Calculated properties

crystal, symmetry, method, result
K2Co3(P2O7)2·2H2O, P2_1/c, r2SCAN+U shifted to the HSE06 gap, "n (E ∥ b, λ = 589 nm) 1.62; refractive index (589 nm, 23° from c) 1.62; refractive index at 589 nm for light polarized at 13° to a 1.63"
Ba2OF2, Ibam, r2SCAN shifted to the HSE06 gap, "refractive index along the a axis at 589 nm 1.69; n (E ∥ b, λ = 589 nm) 1.67; RI at 589 nm (along c) 1.70"
KBi(CO3)2, C2/c, r2SCAN shifted to the HSE06 gap, "refractive index (589 nm, 22° from c) 1.70; refractive index at 589 nm for light polarized at 46° to a 1.84; n (E ∥ b, λ = 589 nm) 1.84"
ScH2I3, P63/mmc, r2SCAN+rVV10 shifted to the HSE06 gap, n(E ⊥ c) at 589 nm 2.10; RI at 589 nm (along c) 2.34
C10H16N2S2, C2/c, r2SCAN+rVV10 shifted to the HSE06 gap, "589 nm index of refraction with vibration direction approximately normal to (100) 1.78; refractive index (589 nm, 3° from c) 1.83; n (E ∥ b, λ = 589 nm) 1.91"
RbTb(SeO4)2, P-3, r2SCAN shifted to the HSE06 gap, n(E ⊥ c) at 589 nm 1.63; RI at 589 nm (along c) 1.65
SrIn4Se7, Pmn21, r2SCAN+rVV10 shifted to the HSE06 gap, "refractive index along the a axis at 589 nm 2.88; n (E ∥ b, λ = 589 nm) 2.81; RI at 589 nm (along c) 2.68"
KAs, P212121, r2SCAN+rVV10 shifted to the HSE06 gap, "refractive index along the a axis at 589 nm 3.18; n (E ∥ b, λ = 589 nm) 2.89; RI at 589 nm (along c) 2.93"
Cs2RaBr4, I-42d, r2SCAN+rVV10 shifted to the HSE06 gap, n(E ⊥ c) at 589 nm 1.80; RI at 589 nm (along c) 1.79
C2H3KN4O4, P2_1/c, r2SCAN+rVV10 shifted to the HSE06 gap, "n (E ∥ b, λ = 589 nm) 1.83; refractive index (589 nm, 29° from c) 1.83; refractive index at 589 nm for light polarized at 43° to a 2.06"
AgScSeS, Cm, r2SCAN shifted to the HSE06 gap, "refractive index at 589 nm for light polarized at 10° to a 3.14; refractive index at 589 nm nearly normal to the ab plane 3.31; n (E ∥ b, λ = 589 nm) 3.34"
KEu(CO3)2, C2/c, r2SCAN shifted to the HSE06 gap, "RI at 589 nm (along c) 1.64; n(589 nm) for E ⊥ bc 1.85; n (E ∥ b, λ = 589 nm) 1.99"
PdPaBr6 (palladium protactinium bromide), C2/m, r2SCAN+rVV10 shifted to the HSE06 gap, "RI at 589 nm (along c) 1.67; n (E ∥ b, λ = 589 nm) 2.20; n(589 nm) for E ⊥ bc 2.45"
Sn(BF4)F, Cc, r2SCAN+rVV10 shifted to the HSE06 gap, "n (E ∥ b, λ = 589 nm) 1.59; 589 nm index of refraction with vibration direction approximately normal to (100) 1.59; refractive index (589 nm, 6° from c) 1.62"
LiGdMnO3 (lithium gadolinium manganese oxide), Cmcm, r2SCAN+U shifted to the HSE06 gap, "refractive index along the a axis at 589 nm 2.08; n (E ∥ b, λ = 589 nm) 2.11; RI at 589 nm (along c) 2.11"
MgSc2V2O8 (magnesium scandium vanadium oxide), C2, r2SCAN+U shifted to the HSE06 gap, "n (E ∥ b, λ = 589 nm) 1.97; refractive index (589 nm, 58° from c) 2.06; refractive index at 589 nm for light polarized at 19° to a 2.09"
BaMgSiSe4, P2_1/m, r2SCAN+rVV10 shifted to the HSE06 gap, "n (E ∥ b, λ = 589 nm) 2.48; refractive index at 589 nm for light polarized at 6° to a 2.48; refractive index at 589 nm nearly normal to the ab plane 2.54"
ZrVO4, P2/c, r2SCAN+U shifted to the HSE06 gap, "n (E ∥ b, λ = 589 nm) 2.30; refractive index (589 nm, 12° from c) 2.32; refractive index at 589 nm for light polarized at 19° to a 2.45"
SrVN2 (strontium vanadium nitride), P2_1/c, r2SCAN shifted to the HSE06 gap, "RI at 589 nm (along c) 1.74; n(589 nm) for E ⊥ bc 3.12; n (E ∥ b, λ = 589 nm) 3.83"
C11H8AuCl2N, Cc, r2SCAN+rVV10 shifted to the HSE06 gap, "refractive index (589 nm, 24° from c) 1.65; refractive index at 589 nm for light polarized at 20° to a 2.26; n (E ∥ b, λ = 589 nm) 2.29"
K3LiZn2H8 (potassium lithium zinc hydride), P-3m1, r2SCAN shifted to the HSE06 gap, n(E ⊥ c) at 589 nm 1.78; RI at 589 nm (along c) 1.77
MgMnV4O12 (magnesium manganese vanadium oxide), C2, r2SCAN+U shifted to the HSE06 gap, "refractive index (589 nm, 3° from c) 2.04; n (E ∥ b, λ = 589 nm) 2.20; 589 nm index of refraction with vibration direction approximately normal to (100) 2.28"
C7H8IN, P2_12_12_1, r2SCAN+rVV10 shifted to the HSE06 gap, "refractive index along the a axis at 589 nm 1.84; n (E ∥ b, λ = 589 nm) 1.87; RI at 589 nm (along c) 1.97"
RbKTcF6 (rubidium potassium technetium fluoride), P-31c, r2SCAN shifted to the HSE06 gap, n(E ⊥ c) at 589 nm 1.50; RI at 589 nm (along c) 1.49
CsRb2InP2, Ibam, r2SCAN+rVV10 shifted to the HSE06 gap, "refractive index along the a axis at 589 nm 2.96; n (E ∥ b, λ = 589 nm) 2.77; RI at 589 nm (along c) 2.97"
K2AgF3 (potassium silver fluoride), Immm, r2SCAN shifted to the HSE06 gap, "refractive index along the a axis at 589 nm 1.52; n (E ∥ b, λ = 589 nm) 1.54; RI at 589 nm (along c) 1.52"
Cs2LiAu3F12 (cesium lithium gold fluoride), R-3, r2SCAN shifted to the HSE06 gap, n(E ⊥ c) at 589 nm 1.61; RI at 589 nm (along c) 1.71
lead(II) metavanadate, C2/m, r2SCAN+rVV10 shifted to the HSE06 gap, "n (E ∥ b, λ = 589 nm) 2.30; refractive index (589 nm, 5° from c) 2.34; 589 nm index of refraction with vibration direction approximately normal to (100) 2.57"
hafnyl sulfate, Pnma, r2SCAN shifted to the HSE06 gap, "refractive index along the a axis at 589 nm 1.63; n (E ∥ b, λ = 589 nm) 1.70; RI at 589 nm (along c) 1.66"
SrZnTeO5, C2/c, r2SCAN shifted to the HSE06 gap, "refractive index (589 nm, 18° from c) 1.85; refractive index at 589 nm for light polarized at 41° to a 1.89; n (E ∥ b, λ = 589 nm) 1.90"
RbPdInF6 (rubidium palladium indium fluoride), C2, r2SCAN shifted to the HSE06 gap, "refractive index (589 nm, 34° from c) 1.43; refractive index at 589 nm for light polarized at 39° to a 1.50; n (E ∥ b, λ = 589 nm) 1.51"
PbSnH2Cl8, C2/m, r2SCAN+rVV10 shifted to the HSE06 gap, "n (E ∥ b, λ = 589 nm) 1.83; n(589 nm) for E ⊥ bc 1.85; RI at 589 nm (along c) 1.98"